## Cl on O's site in amorphous In-Zn oxide (In:Zn = 2:1), Fermi level at the conduction band minimum, against ½Cl2 and ½O2
HSE06 (relaxed in HSE06) results
remark: a learned potential made the glass; not checked against measurements; some sites trap no further electrons
std. dev. of formation energy over sites, q = +1: 0.45 eV